{"compound": "CdMoSbO₆", "space_group": "P4₂nm, No. 102", "method": "r2SCAN+U", "net spin moment [μB/atom]": 0.0}
{"compound": "ScZrNiRu", "space_group": "Pmmm, No. 47", "method": "DFT (r2SCAN)", "N_3d(EF) of Sc in states/(eV·Sc atom)": 0.43, "N_4d(EF) of Zr in states/(eV·Zr atom)": 0.66, "N_3d(EF) of Ni in states/(eV·Ni atom)": 0.74, "N_4d(EF) of Ru in states/(eV·Ru atom)": 0.32}
{"compound": "K₇BaLu₂B₁₅O₃₀", "space_group": "R32, No. 155", "method": "r2SCAN + SOC", "SOC-induced valence-band spin splitting [meV]": 9, "valence-band spin-splitting coefficient α [eV Å]": 0.09, "spin splitting ΔCB [meV]": 0.00}
{"compound": "Rb2PuO3", "space_group": "C2/m", "method": "r2SCAN+U", "magnetic moment at the Pu site [μ_B]": 3.62}
{"compound": "ScMgCu₄In₂", "space_group": "P4/mmm, No. 123", "method": "DFT (r2SCAN)", "volume per atom [Å3/atom]": 16}
{"compound": "Cs₂TcF₇", "space_group": "C2/c, No. 15", "method": "DFT (r2SCAN)", "Tc quadrupolar coupling constant CQ (absolute value) [MHz]": 40.7, "highest ν_NQR(Tc) [MHz]": 6.75}
{"compound": "Sr₂Cr₂O₇", "space_group": "P-1, No. 2", "method": "hybrid DFT (HSE06)", "computed bandgap [eV]": 2.2}
{"compound": "Mg16HfAl12", "space_group": "R3m", "method": "DFT (r2SCAN)", "Hf-site Vzz [×10²¹ V/m²]": -1.31, "Hf-site field-gradient asymmetry parameter": 0.00, "Hf quadrupolar coupling constant CQ (absolute value) [MHz]": 107, "highest ν_NQR(Hf) [MHz]": 22.8}
{"compound": "NiCu₃Au₄", "space_group": "Pmmm, No. 47", "method": "DFT (r2SCAN)", "unscreened plasma energy of the conduction electrons [eV]": 6.80, "minimum unscreened ħω_p over polarizations [eV]": 6.68, "plasmonic quality factor −ε1/ε2 at 633 nm": 0.99, "fraction of incident sunlight absorbed by an opaque specimen [%]": 27, "visible light transmittance of a 10 nm film [%]": 32, "spectral extent of optical hyperbolicity [eV]": 0.00}
{"compound": "Rb₂CuScBr₆", "space_group": "Fm-3m, No. 225", "method": "r2SCAN+rVV10", "E(VB) − E(VB−1) [eV]": 0.00}
{"compound": "Y₃ZnSi₂", "space_group": "Pnma, No. 62", "method": "DFT (r2SCAN)", "ρλ along the worst axis [×10⁻¹⁶ Ω m²]": 81.7}
{"compound": "LiV₂O₃(PO₄)", "space_group": "P2₁, No. 4", "method": "r2SCAN+U", "average Bader volume of Li [Å^3]": 3.1, "average Bader volume of V [Å^3]": 7.3, "average Bader volume of P [Å^3]": 2.7, "average Bader volume of O [Å^3]": 13.8}